formula; space group; system; method; remark; anisotropic HFCC b(⁴⁷Ti) in A∥ = A_iso + 2b [MHz]
beta-silicon nitride; -; complex of Ti replacing Si and a vacant N site, charge 0, spin 1/2, on the N site with 3 Si at a mean 1.73 Å, about Cs symmetry, nucleus: Ti with 4 N at 1.91 to 2.75 Å, part of the defect and with the most spin; HSE06 hybrid DFT; "transition-metal guests' couplings missed their lab check; the orbital term is left out, and may be large"; -9.32
rutile titanium dioxide; P4_2/mnm; complex of a H interstitial and a H interstitial, charge 0, spin 1, about C1 symmetry, nucleus: Ti with 6 O at 1.98 to 2.04 Å, with the most spin; HSE06 hybrid DFT; "hardly checked against measurements for such a metal; the orbital term is left out, and may be large"; 6.83